At the PBEsol level, monoclinic SnGe<sub>2</sub>SiO<sub>8</sub> (C2/m) (+0.5% uniaxial strain along [001]) shows an electron effective mass of 0.26 m_0.
According to PBEsol, monoclinic HfTiNbRuN<sub>4</sub> (P2/m) has a crystal density of 9.629 g/cm3, a mean nearest-neighbor separation of 2.149 angstrom, a lattice parameter along the a axis of 5.219 angstrom, a cell length b of 3.120 angstrom, a c of 5.359 angstrom and a conventional unit cell angle β of 109.7 °.
According to WC, orthorhombic NaLaZr<sub>2</sub>O<sub>6</sub> (Pmma) (Pmma order with 67% unlike pairs) (remark: doubtful: it includes the strain energy of another functional's geometry) has a ΔE relative to the Imm2 configuration of -15.90 meV/atom.
According to PBEsol, tetragonal Ag<sub>2</sub>PbSnTe<sub>4</sub> (I-4) (+0.8% biaxial strain in the (001) plane) has a volume of 35.7 Å³/atom.
According to PBEsol, orthorhombic YRe<sub>2</sub>SiC (Cmcm) (+1.5% uniaxial strain along [001], other dimensions held) has an electronic DOS in a window of about ±0.2 eV centered on the Fermi energy of 0.467 states/eV per atom, an E<sub>strain</sub> of 3.263 meV/atom and a uniaxial stress (tension positive) of 5.056 GPa.
According to HSE06@PBE, monoclinic Sn<sub>2</sub>GeSi<sub>3</sub>N<sub>8</sub> (Pm) (-3% biaxial strain in the (001) plane) has a calculated bandgap energy of 3.34 eV.
At the PET-MAD-S 1.6 (machine-learned potential) level, Ga2InN3 (Immm) shows an isotropic shear modulus μ (Hill approximation) of 117.7 GPa, a Hill-averaged Young's modulus of 300.4 GPa, a polycrystalline Poisson's ratio ν (Hill average) of 0.276, a longitudinal wave velocity of the polycrystalline aggregate of 6.976 km s⁻¹, a polycrystalline transverse sound velocity of 3.881 km s⁻¹ and a θ<sub>D</sub> from the mean sound velocity of 587.8 K.
At the MACE-MPA-0 (machine-learned potential) level, Pb4Se3S (Pm-3m) shows a formation enthalpy of -0.56 eV atom⁻¹.
At the PBE+D4 level, monoclinic Al<sub>3</sub>As<sub>2</sub>Sb (Cm) shows an electron effective mass of 0.11 m_0.
At the PBE level, CoCu2Al3 (Fmm2) shows an electronic DOS in a window of about ±0.2 eV centered on the Fermi energy of 0.541 states/eV per atom.
According to GW (G0W0 from PBE), cubic HgF<sub>2</sub> has a calculated minimum direct band gap of 2.531 eV.
According to PBE, monoclinic ZrWN<sub>2</sub>O<sub>2</sub> (Cm) has a formation enthalpy of -1.67 eV atom⁻¹.
According to PBE, trigonal CrTiNbN<sub>3</sub> (P3m1) (-2% biaxial strain in the (0001) plane) has a lattice parameter along the a axis of 2.970 angstrom, a c of 14.97 angstrom, a crystal density of 6.819 g/cm3, a mean nearest-neighbor separation of 2.101 angstrom, a minimum first-shell distance around Cr of 2.048 angstrom and a maximum distance from Cr to its first-shell neighbors of 2.083 angstrom.
At the r2SCAN level, trigonal MgS (P3m1) (+2% biaxial strain in the (0001) plane, other dimensions held) shows a static ε<sub>r</sub> of 6.6. Experiment gives unstrained MgS (rock salt, Fm-3m) a static permittivity of 11.
At the GFN1-xTB (tight binding) level, SiGe (R3) shows a c<sub>33</sub> of 152.3 GPa and a c<sub>44</sub> of 30.35 GPa.
According to r2SCAN, a sheet of Sb2Te3 has an E<sub>vac</sub> − E<sub>CBM</sub> of 4.00 eV.